DFT results

FeCo4Ni8 (#12), (110) face, 9.5 Å thick by r2SCAN meta-GGA → specific surface energy 2.71 J m⁻²